Computed values

r2SCAN meta-GGA run on InGaZnO4 (amorphous, quench rate = 270 K/ps), In atom (bonded to 5 O at 2.03 to 2.48 Å), quenched, defect-free, sample ID 8 (remark: such values missed their lab check, which had only other elements; a learned potential made the glass) finished: ¹¹⁵In quadrupolar coupling constant C_Q = -221 MHz, quadrupolar asymmetry parameter η_Q = 0.33
r2SCAN meta-GGA run on amorphous indium-gallium oxide (1:1 In:Ga), In atom (bonded to 6 O; 3.79 Å from the defect) at an O vacancy holding two H (charge +2; as one H on metal and a hydroxyl; the missing O was bonded to 2 In and 1 Ga; nearest metals Ga at 1.9 Å, In at 2.3 Å, In at 2.3 Å, Ga at 3.6 Å and In at 3.7 Å) (remark: such values missed their lab check, which had only other elements; a learned potential made the glass) finished: ¹¹⁵In quadrupolar coupling constant C_Q = -259 MHz, quadrupolar asymmetry parameter η_Q = 0.78
HSE06 on r²SCAN geometries run on amorphous In-Ga-Zn-O (In:Ga:Zn = 10:1:1), In atom (bonded to 6 O at 2.10 to 2.29 Å), quenched, defect-free, sample ID 4 (remark: such values missed their lab check, which had only other elements; a learned potential made the glass) finished: ¹¹⁵In quadrupolar coupling constant C_Q = -148 MHz
r2SCAN meta-GGA run on amorphous In-Ga-Zn-O (In:Ga:Zn = 2:1:2), In atom (bonded to 5 O and 1 H; to 5 O without the defect; 1.96 Å from the defect) at interstitial H (charge -1; as H on metal; nearest metals In at 1.9 Å, In at 2.0 Å, Zn at 3.1 Å, Zn at 3.3 Å and Zn at 3.5 Å) (remark: such values missed their lab check, which had only other elements; a learned potential made the glass; usually not the lowest form at this charge; includes a lasting rearrangement of the glass) finished: ¹¹⁵In quadrupolar coupling constant C_Q = 187 MHz, quadrupolar asymmetry parameter η_Q = 0.64
LAK on r²SCAN geometries run on amorphous In-Ga-Zn oxide (In:Ga:Zn = 1:1:2), In atom (bonded to 5 O; 3.28 Å from the defect) at interstitial H (charge +1; as a hydroxyl; nearest metals Ga at 2.4 Å, Ga at 2.6 Å, In at 2.8 Å, Zn at 3.1 Å and In at 3.3 Å) (remark: such values missed their lab check, which had only other elements; a learned potential made the glass) finished: ¹¹⁵In quadrupolar coupling constant C_Q = -124 MHz
r2SCAN meta-GGA run on amorphous In-Ga-Zn-O (In:Ga:Zn = 1:3:6), In atom (neighbours O at 2.03, 2.14, 2.34 and 2.59 Å; H at 1.73 Å; nearest metal Zn at 3.16 Å; 1.73 Å from the defect) at an O vacancy holding one H (charge -1; as H on metal; the missing O was bonded to 1 In and 2 Zn; nearest metals Zn at 1.8 Å, In at 2.1 Å, Zn at 2.8 Å, Zn at 2.8 Å and Zn at 3.0 Å) (remark: such values missed their lab check, which had only other elements; a learned potential made the glass; it may ionize in a larger cell; metals trap two of the electrons, and in HSE06 such forms are almost never as stable as charge +1) finished: ¹¹⁵In quadrupolar coupling constant C_Q = -537 MHz, quadrupolar asymmetry parameter η_Q = 0.50
r2SCAN meta-GGA run on amorphous indium-zinc oxide (1:1 In:Zn), In atom (bonded to 6 O at 2.11 to 2.47 Å), quenched, defect-free, sample ID 3 (remark: such values missed their lab check, which had only other elements; a learned potential made the glass) finished: ¹¹⁵In quadrupolar coupling constant C_Q = 103 MHz, quadrupolar asymmetry parameter η_Q = 0.47
LAK on r²SCAN geometries run on amorphous In-Ga-Zn-O (In:Ga:Zn = 3:1:2), In atom (bonded to 6 O; 3.98 Å from the defect) at an O vacancy (charge +2; the missing O was bonded to 1 In, 1 Ga and 2 Zn; nearest metals Zn at 2.3 Å, In at 2.7 Å, Zn at 2.7 Å, Ga at 2.9 Å and Ga at 3.3 Å) (remark: such values missed their lab check, which had only other elements; a learned potential made the glass) finished: ¹¹⁵In quadrupolar coupling constant C_Q = 305 MHz